First-principles data

amorphous InGaZnO4, 24 Zn atoms, defect-free, quenched sample 4 / LAK on r2SCAN geometries (remark: such values missed their lab check; a learned potential made the glass) / average magnitude of the ⁶⁷Zn quadrupole coupling constant C_Q over all Zn atoms: 23.8 MHz / average absolute ⁶⁷Zn NQCC (C_Q) across the 21 sites bonded to 4 O atoms: 22.7 MHz
amorphous sp²-BN, one N2 molecule, at the minimum-energy site of one simulation cell, centre 3.13 Å from the closest atom of the guest-free glass, closest contact N···B = 2.97 Å / r2SCAN on r2SCAN+rVV10 geometries (remark: not checked against measurements; the glass is a bond-switching model; for the intact gas, which may also react with the glass) / E_sol (vs. free gas, < 0 if bound): 0.00 eV
gaseous MgCp(OH) / PBE0-D3(BJ) / d_min(Mg-C), central atom to ligand: 2.300 Å / longest Mg-C bond length, centre to ligand: 2.308 Å / Mg-O bond length (central atom to ligand): 1.790 Å / IAO charge on the central Mg: 1.76 e / Q_Bader of the central Mg: 1.73 e
a free-standing (001) film of 6 cation layers cut from brookite (Pbca) TiO2, indexed on a 9.2 × 5.4 × 5.1 Å cell, with 1 H2O taken up on each face per 50 Å² cell / one-shot HSE06 on r2SCAN+rVV10 orbitals and geometries (remark: not checked against measurements; sensitive to the arrangement of H; one-shot gaps come out too wide in this compound; the k-mesh can miss a band edge) / electron affinity averaged over both surfaces: 4.00 eV / calculated band gap (counting any surface states): 4.32 eV
gaseous As(O)H⁺, doublet, rearranged, cation of: hydridooxoarsenic / ωB97X-D3(BJ) / harmonic wavenumber of normal mode 1 of 3 in order of increasing frequency: 808 cm⁻¹ / harmonic wavenumber of normal mode 2 of 3 in order of increasing frequency: 902 cm⁻¹ / harmonic wavenumber of normal mode 3 of 3 in order of increasing frequency: 3703 cm⁻¹
pristine W(110), (cyclopentadienyl)tris(dimethylamido)hafnium adsorbed on a full inhibitor layer of CF3COOH (bound by CF3COOH → C2OF3* + O* + ½ H2; 3.4 per nm²), less one molecule per cell,, 1.48 nm² surface unit cell / transition-state theory on rev-vdW-DF2//r2SCAN+rVV10 (remark: not checked against measurements; with estimated vibrations) / Arrhenius activation energy for molecular desorption (250 °C): 1.30 eV / base-10 logarithm of the rate constant for desorption of the intact molecule in s⁻¹ at 150 °C: 8.5 / base-10 logarithm of the rate constant for desorption of the intact molecule in s⁻¹ at 250 °C: 11.5
amorphous Al2O3 with a surface OH density of 7.2 nm⁻², Zr atom (bonded to 4 Cl, and to 3 O of the surface) of intact adsorbed ZrCl4, adsorbed at a surface density of 0.90 × 10¹⁴ per cm² / r2SCAN ΔSCF on r2SCAN+rVV10 geometries (remark: not checked against measurements; one small patch, and a learned potential made the glass; the surface is metastable, as it has a lower form; a bond of the surface opens; less sure for a transition metal in a compound) / E_B(Zr 3d5/2) − E_B(Zr 3d5/2 of Zr bonded to 4 Cl in gas-phase ZrCl4): -1.90 eV / initial-state Zr 3d5/2 chemical shift referenced to Zr bonded to 4 Cl atoms in the free ZrCl4 molecule: -0.89 eV / final-state term of ΔBE(Zr 3d5/2) vs. gas-phase ZrCl4 (reference Zr bonded to 4 Cl): -1.01 eV
isolated neutral Be–Sn atom pair, lowest electronic state found, unrestricted calculation / scalar-relativistic r2SCAN / net number of unpaired spins at a separation of 0.9 Å: 2 / net number of unpaired spins at a separation of 1 Å: 2 / net number of unpaired spins at a separation of 1.1 Å: 2 / net number of unpaired spins at a separation of 1.2 Å: 2 / net number of unpaired spins at a separation of 1.3 Å: 2 / net number of unpaired spins at a separation of 1.4 Å: 2
Si-rich a-SiN:H with 13 at.% H (Si52N56H16 model), reaction Si-H + HF → Si-F + H2 of one molecule with one Si-H bond, one 1.47 Å bond chosen for a low-energy saddle point, first coordination shell 1 H + 3 N around the attacked Si and 1 Si around the leaving H / PBE0-D3(BJ) on r2SCAN+rVV10 geometries (remark: barely checked against measurements; the glass is a bond-switching model; probably about 0.2 eV too low, to judge by coupled cluster on molecules; the highest of 2 saddles; the H passes by way of another atom) / relative TS energy ΔE_TS (w.r.t. the gas-phase reactant and guest-free glass): 1.06 eV / activation energy relative to the molecule's lowest-energy state next to the bond: 0.10 eV
adsorbed SiH3SiH on the Ru/Si-terminated (110) surface of CsCl-type RuSi / r2SCAN+rVV10//rev-vdW-DF2 (remark: the same calculation in rev-vdW-DF2 missed its lab check; a bond is so stretched that an adsorbate may be little more than its pieces) / E_f (vs. SiH4(g), H2(g)): -2.11 eV
gaseous Se(iPr)Cl, name: chloro(isopropyl)selenium / ωB97M-V//ωB97X-D3(BJ) / energy change of the cation on relaxation from the neutral geometry: -0.10 eV / energy of the relaxed anion relative to the anion at the neutral geometry: -1.41 eV
gas-phase reaction InH3 + H2O → InH2(OH) + H2 / PBE0-D3(BJ) (remark: not checked against measurements; the barrier from the reactants' complex may be much higher) / enthalpy of activation at 298 K (one step, relative to separated reactants): 42.2 kJ/mol / entropic term ΔS‡ of the one-step barrier at 298 K and 1 bar, measured from separated reactants: -126 J/(mol K)
C2/m β-Ga2O3 as a free-standing (010) film of 10 cation layers, HCl adsorbed on both surfaces at 3 per 69 Å² each, indexed to lattice parameters 12.2, 3.0 and 5.8 Å / r2SCAN+rVV10 (remark: not checked against measurements) / surface formation energy (mean of both faces, relative to the crystal and free HCl at 0 K): 0.25 J m⁻² / energy relative to the bulk β (C2/m) phase and free HCl at 0 K: 54.7 meV per cation / integral adsorption energy per HCl, starting from the uncovered film (negative for exothermic uptake): -2.197 eV
alpha-Ge, O–N defect pair (O_i–N_Ge), ground-state configuration in each charge state / DD-r2SCAN / defect relaxation volume for q = 0: -5.4 Å³ / lowest (most negative or least positive) strain derivative of the formation energy among defect orientations, (001) biaxial tension, q = 0: 25 meV/% / upper bound over defect orientations of the formation energy change per unit tensile biaxial strain in the (001) plane, defect charge 0: 48 meV/% / rate of change of the formation energy with uniaxial-stress tensile strain along [110], q = 0, lowest value over orientations: -80 meV/% / dE_f/dε for uniaxial stress ∥ [110] (ε > 0 in tension, q = 0, max. over orientations): 104 meV/%
formation of Ru(NH2)2(CO)3 from Ru(CO)3 and N2H4 by gas-phase oxidative addition / r2SCAN-D4//ωB97X-D3(BJ) (remark: the same calculation in ωB97M-V missed its lab check on activation energies; spin-contaminated; a lower saddle may exist) / H(TS) − H(separated reactants) at 298 K on the singlet (S = 0) surface: -54.1 kJ/mol
a-SiO2 between two Ru(0001) contacts (1.1 extra O/nm²), Si atom (bonded to 3 O at 1.62 to 1.67 Å and 1 Si at 2.49 Å; 1.3 Å from the defect's centre; 2.9 Å into the amorphous SiO2 from the electrode's outer plane) at an O vacancy (3.8 Å into the amorphous SiO2 from the electrode's outer plane) in a stack / r2SCAN ΔSCF (remark: atoms' shifts narrowly missed their lab check; one small model of the interface; the shift's zero is unsure by a few tenths of an eV; the frozen core made Si's shifts 12% too large in test molecules) / Si 2p BE shift (reference: mean peak position in defect-free amorphous SiO2, 3–5.5 Å from the metal): -2.13 eV